We ran RPBE + transition-state theory with r2SCAN vibrations on Al₂Lu (space group Fd3̄m) (Al-rich by 0.2 at.%) (remark: the same calculation in r2SCAN missed its lab check on diffusion in compounds; a lower path may exist) and found that its activation energy for net-transport (non-tracer) diffusion of whole formula units at 300 °C is 2.47 eV, its log10 of the mass-transport (not tracer) diffusion coefficient of whole formula units in cm²/s at 100 °C is -32.7, its log10 of the mass-transport (not tracer) diffusion coefficient of whole formula units in cm²/s at 300 °C is -22.7 and its log10 of the mass-transport (not tracer) diffusion coefficient of whole formula units in cm²/s at 400 °C is -19.3. We ran rev-vdW-DF2 on the band of the antisymmetric C-H stretch of CH3 bonded to Si (4 modes per cell) at the reacting site after the step O-H* + O-SiMe2(NMe2)* → (O)2SiMe2* + HNMe2 (earlier: SiMe2(NMe2)2 binds at O-H and loses NMe2 as HNMe2) on amorphous SiO2 with 4.1 OH per nm² (1.5 nm² cell) (remark: one small patch, and a learned potential made the glass; the product may have lower forms) and found that its average bond length for the stretching mode is 1.101 Å. We ran rev-vdW-DF2 on the band of the Si-H stretch of SiH bonded to three Si (2 modes per cell) at the reacting site after the step SiH2Cl2(g) → SiH2Cl* + Cl* (at two bonded surface atoms (bare Ge and bare Ge)) on otherwise H-passivated (110) surface of Si (supercell cross-section 1.3 nm²) (remark: not checked against measurements; the product may have lower forms) and found that its infrared intensity I⊥ (per cell, field perpendicular to the surface plane) is 8.3 km/mol. We ran RPBE on r2SCAN+rVV10 geometries on a shorted metal-ferroelectric-metal structure of Pca2_1 Hf₀.₅Zr₀.₅O₂(001) with W(110) as top and bottom electrodes (8 cation planes thick, ordered alloy, bcc W strained to fit the film, abrupt single-domain model, polarization counted from cubic fluorite, with 1 O added for each outermost cation at its top interface, polarized away from the top interface) (remark: the same calculation in HSE06 missed its lab check) and found that its φBn at the interface where P points from the electrode into the film is 1.87 eV, its electron injection barrier at the electrode to which the polarization points is 1.71 eV, its p-type SBH (polarization away from the interface) is 2.29 eV and its hole barrier height for polarization directed toward the interface is 2.46 eV. We ran DFT (r2SCAN) on the Cu vacancy on Al/Cu-terminated θ-CuAl2(101) (lowest-energy surface reconstruction found within the (1×1) cell) (remark: not checked against measurements; this form of the face wouldn't be stable in equilibrium) and found that its effective formation energy (stoichiometric bulk reference, 300 °C) is 0.22 eV. When an adlayer of atomic W on W(110) (1.14 nm² cell) is calculated with RPBE//rev-vdW-DF2 (remark: not checked against measurements; lies above a mixture of thinner and denser layers in rev-vdW-DF2), the average formation energy per adsorbate at a coverage of 3.5 nm⁻², relative to bulk W is 0.87 eV, the average formation energy per adsorbate at a coverage of 5.3 nm⁻², relative to bulk W is 0.79 eV, the average formation energy per adsorbate at a coverage of 7.0 nm⁻², relative to bulk W is 0.54 eV, the average formation energy per adsorbate at a coverage of 8.8 nm⁻², relative to bulk W is 0.49 eV, the average formation energy per adsorbate at a coverage of 10.5 nm⁻², relative to bulk W is 0.33 eV and the average formation energy per adsorbate at a coverage of 12.3 nm⁻², relative to bulk W is 0.21 eV. When Si-Cl cleavage by HF(aq) in SiCl₂(OH)-Cl (3 extra explicit H2O, [etchant] = 1 M, associative pathway) is calculated with ωB97M-V/SMD//B3LYP-D4 (remark: this method missed its lab check), the electronic energy of the reactant complex relative to the isolated reactants is -30.4 kJ mol⁻¹, the electronic energy of the first transition state (Si–F bond formation with 2 hydrogen transfers) with respect to the isolated reactants is -5.5 kJ mol⁻¹, the electronic energy ΔE of the addition intermediate referenced to the free reactants is -60.3 kJ mol⁻¹, the electronic energy of the silicon–chlorine bond cleavage transition state (TS2) referenced to the infinitely separated reactants is -56.1 kJ mol⁻¹ and the Eel(product complex) − Eel(separated reactants) is -84.0 kJ mol⁻¹. When an O atom (bonded to 1 In, 1 Ga and 1 Zn; to 2 In, 1 Ga and 1 Zn without the defect; 3.16 Å from the defect) at interstitial H (charge -1; as H on metal; nearest metals Ga at 1.6 Å, In at 2.0 Å, Ga at 2.9 Å, Ga at 3.1 Å and Ga at 3.1 Å) in amorphous InGaZnO4 of low density (5.24 g/cm³) is calculated with DFT (r2SCAN) (remark: not checked against measurements; a learned potential made the glass; usually not the lowest form at this charge; without the cell's charged background, about 0.2 eV higher per unit of positive charge; with the core hole its sign may differ), the initial-state O 1s core-level binding energy shift relative to the O average in the defect-free film is 0.15 eV and the ΔEB(O 1s, initial state) with respect to the same site in the defect-free cell is -0.27 eV. We ran PBE0-D3(BJ)//ωB97X-D3(BJ) on the gas-phase dissociation AlH2(NiPr2) → AlH2 + NiPr2 (remark: not checked against measurements) and found that its bond dissociation energy at 0 K is 3.77 eV. When Co(CH₂CCH₂)(CO) on Co(0001) is calculated with optB88-vdW//rev-vdW-DF2 (remark: the same calculation in rev-vdW-DF2 missed its lab check), the ΔEf [Co(s), CH₄(g), H₂O(g), H₂(g) reference] is 4.37 eV. When cleavage on the (311) plane of Cu (space group Fm-3m) (cut between atomic planes 1.08 Å apart) is calculated with DFT (r2SCAN), the decohesion stress at 0.15 Å opening without atomic relaxation is 12.5 GPa, the decohesion stress at 0.3 Å opening without atomic relaxation is 19.2 GPa, the decohesion stress at 0.45 Å opening without atomic relaxation is 22.1 GPa, the decohesion stress at 0.6 Å opening without atomic relaxation is 22.8 GPa, the decohesion stress at 0.8 Å opening without atomic relaxation is 21.7 GPa and the decohesion stress at 1.05 Å opening without atomic relaxation is 18.8 GPa. When the prismatic ⟨a⟩ edge dislocation in Ru (space group P63/mmc) (Burgers vector 1/3⟨11-20⟩, line along [0001], glide plane (1-100), dipole array with cores 21 Å apart) is calculated with RPBE on PBEsol geometries (remark: not checked against measurements), the dislocation energy per unit length, including core and elastic contributions is 1.993 eV/Å. We ran PBEsol + Boltzmann transport with a constant mean free path on Sc4NCl6 (space group Pbam) (r2SCAN structure, axes c < a < b) (remark: not checked against measurements) and found that its orbital contribution to the transverse MR ratio (3-axis avg., B·λ = 100 T·nm) is 1.9 %, its orbital contribution to the transverse MR ratio (3-axis avg., B·λ = 1000 T·nm) is 54 %, its orbital Δρ∥/ρ0 averaged over three axes at Bℓ = 100 T·nm is 2.2 % and its orbital Δρ∥/ρ0 averaged over three axes at Bℓ = 1000 T·nm is 62 %. We ran optB88-vdW//rev-vdW-DF2 on the formation of Rh(CH₂CHCH₂)₂* and CH₂CHCH₂* from Rh(CH₂CHCH₂)₃* on rhodium (111) precovered with NH at an areal density of 5.7 × 10¹⁴ cm⁻² (cell cross-section 1.57 nm^2) (remark: the same calculation in rev-vdW-DF2 missed its lab check on clean surfaces' barriers; any barrier to entering the layer is left out; no saddle, and the path may rise further) and found that its peak energy of the proposed reaction pathway with respect to the gaseous reactant is -0.01 eV. When the etch step CH3Cl(g) → CH3 (on 1 O) + Cl (on 1 Al) (CH3Cl breaking its C-Cl bond) on bare α-Al2O3(0001) (1.37 nm² cell) is calculated with transition-state theory on ωB97M-V//r2SCAN+rVV10 (remark: not checked against measurements), the log10 of the gas-surface reaction rate per open site in s⁻¹ at 1 Torr and 250 °C, gas phase as the initial state is -3.1, the log10 of the gas-surface reaction rate per open site in s⁻¹ at 1 Torr and 600 °C, gas phase as the initial state is -1.2, the base-10 logarithm of the forward rate constant in s⁻¹ at 25 °C, with the adsorbed state as the initial state is -10.2, the base-10 logarithm of the forward rate constant in s⁻¹ at 250 °C, with the adsorbed state as the initial state is -0.7 and the base-10 logarithm of the forward rate constant in s⁻¹ at 600 °C, with the adsorbed state as the initial state is 4.3. We ran DFT (r2SCAN) on Y substituting for Hf in a Ti₃AlC(001)/monoclinic HfO₂(001)/Ti₃AlC(001) stack (2.9 Å from the outer electrode plane, interface 1, nearest neighbours 6 O, 7.5×10¹³ per cm²) (remark: one site in one model) and found that its number of electrons the electrode gains from the defect, from Bader analysis is -0.13, its shortest bond distance from the Y atom, to a neighboring O is 2.16 Å and its yttrium Bader charge is 2.18 e. When Ru-site S in the Σ5 (310)/[001] symmetric tilt GB of RuAl with the CsCl structure (with 3.55 solute atoms per square nanometre) is calculated with DFT (r2SCAN) (remark: the solute changed the boundary's structure), the minimum S-Al distance is 2.25 Å, the minimum S-Ru distance is 2.27 Å and the expansion normal to the boundary relative to the clean boundary is 0.20 Å. We ran ωB97M-V//ωB97X-D3(BJ) on the gas-phase dissociation PO2I⁻ → PO2 + I⁻ (remark: not checked against measurements) and found that its dissociation energy (T = 0 K) is 1.55 eV. When the reaction Br* + H* → HBr(g) (recombinative desorption) at two neighbouring top atoms (Si-Br and Si-H) on otherwise H-covered 4H-SiC(0001) (0.98 nm² cell) is calculated with RPBE//r2SCAN+rVV10 (remark: not checked against measurements), the E(separated products) − E(initial state) is 3.43 eV. We ran transition-state theory with Eckart tunneling on ωB97M-V//ωB97X-D3(BJ) (ωB97X-V for some structures) on the gas-phase oxidative addition of SiH₂Cl₂ to Mo(CO)₅ to form MoH(SiHCl₂)(CO)₅ (remark: this method missed its lab check on rates; in ωB97M-V at 300 °C it's limited by collisions, so only an upper bound; overstated, as the saddle lies below the reactants; may be far slower at low pressure; another path may be far faster) and found that its log10 of the reaction efficiency k/k_coll at 100 °C in the high-pressure limit is 0.0, its log10 of the reaction efficiency k/k_coll at 200 °C in the high-pressure limit is 0.0, its log10 of the reaction efficiency k/k_coll at 300 °C in the high-pressure limit is 0.0 and its log10 of the reaction efficiency k/k_coll at 400 °C in the high-pressure limit is -0.2. We ran DLPNO-CCSD(T)/CBS//B3LYP-D4 plus ωB97M-V/SMD solvation on the aqueous cleavage of the Si-H bond of Si(SiH3)(NH2)(OH)-H (a cluster model of silicon with nitrogen) by OH⁻ (3 extra explicit H2O, [etchant] = 1 M, associative pathway) (remark: this method missed its lab check) and found that its ΔGRC relative to isolated reactants (T = 25 °C) is -7.2 kJ mol⁻¹, its G_rel of the Si–O bond-forming, H-transfer transition state TS1 (25 °C, zero at separated reactants) is 44.1 kJ mol⁻¹, its free energy of the adduct intermediate relative to the isolated reactants at 25 °C is 17.4 kJ mol⁻¹, its TS2 free energy referenced to the infinitely separated reactants (Si–H bond rupture and 2-fold H transfer, 25 °C) is 46.7 kJ mol⁻¹ and its relative free energy of the product complex (PC) at 25 °C, with the sum of the isolated reactants set to zero is -90.3 kJ mol⁻¹. When the elementary step *NH → *H + *N on Mo(110) is calculated with rev-vdW-DF2 (remark: this method missed its lab check), the ETS − EIS, with the adsorbed reactant as initial state is 1.16 eV. We ran r2SCAN + spin-orbit coupling on Zr₂Ni₂Sn (space group P4/mbm) (remark: not checked against measurements; the phonons aren't converged; the lattice has imaginary phonons at 295 K in one or more functionals) and found that its ρλ along the a axis at constant λ is 36.6 ×10⁻¹⁶ Ω m², its ρ₀λ product along c (constant mean free path approximation) is 8.02 ×10⁻¹⁶ Ω m² and its directionally averaged resistivity–mean free path product, constant-λ approximation is 16.7 ×10⁻¹⁶ Ω m². We ran PBE0-D3(BJ) on the gas-phase reaction GeMe3(iPr) → GeHMe3 + propene (remark: not checked against measurements) and found that its enthalpy of reaction at 298 K is 113.1 kJ mol⁻¹ and its entropy of reaction at 298 K and 1 bar is 164 J/(mol K). When the reaction Al-O + HF → Al-F + H-O of one molecule with one Al-O bond in a-Zr₂Al₂O₇ (one site chosen for a low-lying TS, bond length 1.75 Å, attacked Al neighbors: 4 O, leaving O neighbors: 2 Al + 1 Zr, angles to the bond: 108°, 112°) is calculated with rev-vdW-DF2 on r2SCAN+rVV10 geometries (remark: the same calculation in r2SCAN+rVV10 missed its lab check on reaction energies; a learned potential made the glass; other bonds change too; the search is unsure in glasses with a metal; the molecule falls apart with no barrier; the attacked bond doesn't fully break), the reaction energy ΔE referenced to the isolated molecule and the bare glass, negative if favorable is -0.70 eV. When the reaction [CH3O]* + Ru(PhEt)(Et-chd) → [CH3O]Ru(PhEt)* + Et-chd (Ru(PhEt)(Et-chd) = (1-ethyl-1,4-cyclohexadiene)(ethylbenzene)ruthenium) at a full inhibitor layer of trimethoxy(propyl)silane (bound by Si(nPr)(OMe)3 → SiC5H13O2* + CH3O*; 1.7 per nm²) on bare TiN(100) (1.78 nm² cell) is calculated with optB88-vdW//r2SCAN+rVV10 (remark: not checked against measurements; a spectator ligand has slipped on or left its metal; from a constrained structure, not a true saddle; its electronic state is in doubt), the ETS − EIS, with the adsorbed state as initial state (IS) is 2.42 eV. We ran DFT (r2SCAN) on N substituting for O (NO) in monoclinic HfO₂ (O site type: 3 × Hf at mean 2.08 Å, spin polarization 1 μB at q = +2 and 0 μB at q = +1, metastable minimum used for q = +1) (remark: it has rearranged away from the named sites; one charge is never the lowest (negative U); the host also self-traps holes; such energies were too low in their lab check) and found that its vertical absorption energy for exciting a valence band electron to the defect at charge +2 is 2.56 eV. We ran ωB97M-V/C-PCM//B3LYP-D4 on rupture of the Si–O bond of Si(OSiH₃)(OH)₂-OSiH₃ (a molecular model of SiO₂) by H₂PO₄⁻-assisted water attack in aqueous medium (3 extra explicit H2O, [etchant] = 1 M, associative pathway) (remark: this method missed its lab check; the change with temperature is unreliable) and found that its log10(k_Eyring/s⁻¹) per bond at 80 °C with 1 mol/L etchant is 2.5 and its log10(k_Eyring/s⁻¹) per bond at 160 °C with 1 mol/L etchant is 2.5. We ran DFT (r2SCAN) on an O atom (bonded to 2 In and 1 Ga; 2.87 Å from the defect) at interstitial H (charge +1; as a hydroxyl; nearest metals Ga at 2.4 Å, In at 2.5 Å, Ga at 2.5 Å, Zn at 2.6 Å and Ga at 2.9 Å) in amorphous phase of In-Ga-Zn-O with 2:2:1 cation stoichiometry (remark: such values missed their lab check; a learned potential made the glass) and found that its nuclear quadrupole coupling constant C_Q of ¹⁷O is -3.63 MHz and its η (EFG) is 0.81. We ran PBE0-D3(BJ) on gaseous Sn(NH2)2(NMe2)2 and found that its shortest Sn-N distance, centre to ligand is 2.018 Å, its maximum centre–ligand Sn–N bond distance is 2.028 Å, its intrinsic atomic orbital charge on the central Sn is 1.51 e and its net Bader charge on the Sn center is 2.17 e. When ZnEt2 adsorbed on bare Cu2O(111) (coverage 0.81 per nm², reacted: split into ZnC2H5 (on Cu and O) and C2H5O (with O from the surface, unbound), 1 Zn-C bond opened) is calculated with ωB97M-V//r2SCAN+rVV10 (remark: not checked against measurements; other products may be lower), the reactive adsorption energy E_ads vs. gas-phase adsorbate (more negative = stronger binding) is -2.39 eV. We ran HSE06 on r2SCAN geometries on beryllium replacing cadmium at the intrinsic stacking fault on the (111) plane in CdTe (space group F4̄3m) (q = 0) (remark: not checked against measurements) and found that its segregation energy at the site closest to the fault plane (negative = bound) is 0.019 eV and its segregation energy at the lowest-energy site near the fault (negative = bound) is 0.000 eV.